Formula & Symmetry & System & Theory & Work function [eV] \\
\hline
TaMnFeSn & F$\bar{4}$3m & (110) slab, t$_{film}$ = 10.7 Å & r²SCAN & 4.6 \\
Pd$_4$Ag$_3$Ga & I4/mmm & (100) slab, t$_{film}$ = 4.2 Å & r²SCAN & 4.6 \\
Y$_2$CuTe & Cmcm & (110) slab, t$_{film}$ = 7.9 Å & r2SCAN+SOC & 3.0 \\
Ba$_4$SrAu$_5$ & P4/mmm & (110) slab, t$_{film}$ = 11.0 Å & vdW-DF3-opt2 & 2.8 \\
TiVGe & Pnma & (001) surface, 8.0 Å film & r²SCAN & 4.2 \\
Pd6CuAl2 & Fmmm & (001) surface, 18.2 Å film & LDA & 5.1 \\
NbNi$_2$ & Cmcm & (001) slab, t$_{film}$ = 11.0 Å & HSE & 4.6 \\
MgLa$_2$ & P4/mmm & (110) slab, t$_{film}$ = 7.9 Å & r²SCAN & 3.1 \\